DFT results

methylated amorphous SiO2 (a model of SiOCH), with 2.8 Si-CH3 and 1.4 OH per nm², reaction O-H* + Ru(tmm)(CO)3 → O-Ru(CO)3(tmm·H)* (Ru(tmm)(CO)3 = tricarbonyl(trimethylenemethane)ruthenium) at a full inhibitor layer of HCOOH (bound by HCOOH + OH* → CHO2* + H2O; 1.4 per nm²), less one molecule per cell,, 1.45 nm² cell by r2SCAN+rVV10 (remark: not checked against measurements; one patch of a glass that a learned potential made; the slab may have a lower form) => ETS relative to the separated reactants 2.06 eV, surface reaction barrier starting from the adsorbed state 2.59 eV, inhibitor-induced shift in transition-state energy (inhibited minus uninhibited surface, each at its best site) 1.60 eV, ΔEr for forming the adsorbed products from the non-interacting reactants 1.08 eV
amorphous Al2O3 with 7.2 OH/nm², reaction O-H* + MoCl5 → O-MoCl4* + HCl at a full inhibitor layer of methanethiol (bound by MeSH + OH* → CH3S* + H2O; 4.5 per nm²), less one molecule per cell,, 1.11 nm² cell by r2SCAN+rVV10 (remark: not checked against measurements; an unconfirmed saddle; one patch of a glass that a learned potential made; the slab has a lower form) => ETS relative to the separated reactants 0.38 eV, surface reaction barrier starting from the adsorbed state 2.06 eV, inhibitor-induced shift in transition-state energy (inhibited minus uninhibited surface, each at its best site) 1.69 eV
pristine (100) surface of TiN, reaction [C6H13S]* + Ru(tmm)(CO)3 → [C6H13S]Ru(tmm)(CO)2* + CO (Ru(tmm)(CO)3 = tricarbonyl(trimethylenemethane)ruthenium) at a full inhibitor layer of hexanethiol (bound by HexSH → C6H13S* + ½ H2; 5.6 per nm²), 1.78 nm² cell by r2SCAN+rVV10 (remark: not checked against measurements; from a constrained structure, not a true saddle) => ETS relative to the separated reactants 6.48 eV
a-Si3N4 with 4.3 NH2/nm² and 4.3 NH/nm², reaction [C2H3O2]* + HfCp2Me2 → Me* + [C2H3O2]Hf(C5H5)2Me (HfCp2Me2 = bis(cyclopentadienyl)dimethylhafnium) at a full inhibitor layer of acetic acid (bound by AcOH + NH2* → C2H3O2* + NH3; 4.3 per nm²), 1.16 nm² cell by HSE06-D3(BJ)//r2SCAN+rVV10 (remark: not checked against measurements; from a constrained structure, not a true saddle; its edge-sharing tetrahedra may be unusually reactive; one patch of a glass that a learned potential made; other bonds change too; the slab has a lower form; the true top may be higher) => ETS relative to the separated reactants 1.75 eV, surface reaction barrier starting from the adsorbed state 2.65 eV
clean (110) surface of tungsten, reaction [C5H7O2]* + Mo(NMe2)4 → NMe2* + [C5H7O2]Mo(NMe2)3* (Mo(NMe2)4 = tetrakis(dimethylamido)molybdenum) at a full inhibitor layer of acetylacetone (enol) (bound by Hacac → C5H7O2* + ½ H2; 2.7 per nm²), 1.48 nm² cell by optB88-vdW//r2SCAN+rVV10 (remark: not checked against measurements; from a constrained structure, not a true saddle) => ETS relative to the separated reactants 3.61 eV, surface reaction barrier starting from the adsorbed state 4.50 eV
clean (110) surface of molybdenum, reaction Ru(tmm)(CO)3 → Ru(tmm)(CO)2* + CO* (Ru(tmm)(CO)3 = tricarbonyl(trimethylenemethane)ruthenium) at a full inhibitor layer of acetic acid (bound by AcOH → C2H3O* + O* + ½ H2; 3.9 per nm²), 1.54 nm² cell by optB88-vdW//r2SCAN+rVV10 (remark: not checked against measurements; from a constrained structure, not a true saddle) => ETS relative to the separated reactants 0.56 eV, surface reaction barrier starting from the adsorbed state 1.18 eV, inhibitor-induced shift in transition-state energy (inhibited minus uninhibited surface, each at its best site) 5.05 eV
amorphous HfO2 with 6.7 OH/nm², reaction [C11H19O2]* + HfCp(NMe2)3 → NMe2* + [C11H19O2]Hf(C5H5)(NMe2)2* (HfCp(NMe2)3 = (cyclopentadienyl)tris(dimethylamido)hafnium) at a full inhibitor layer of 2,2,6,6-tetramethyl-3,5-heptanedione (enol) (bound by Hthd + OH* → C11H19O2* + H2O; 1.7 per nm²), less one molecule per cell,, 1.19 nm² cell by ωB97M-V//r2SCAN+rVV10 (remark: not checked against measurements; from a constrained structure, not a true saddle; one patch of a glass that a learned potential made) => ETS relative to the separated reactants 1.36 eV, surface reaction barrier starting from the adsorbed state 2.68 eV
clean (0001) surface of ruthenium, reaction Hf(OtBu)4 → Hf(OtBu)3* + OtBu* (Hf(OtBu)4 = tetrakis(tert-butoxo)hafnium) at a full inhibitor layer of bis(dimethylamino)dimethylsilane (bound by SiMe2(NMe2)2 → SiC6H17N2* + ½ H2; 1.9 per nm²), 1.57 nm² cell by r2SCAN+rVV10 (remark: not checked against measurements; from a constrained structure, not a true saddle; the inhibitors move aside, over an unknown barrier) => ETS relative to the separated reactants 3.27 eV, surface reaction barrier starting from the adsorbed state 4.20 eV, inhibitor-induced shift in transition-state energy (inhibited minus uninhibited surface, each at its best site) 5.71 eV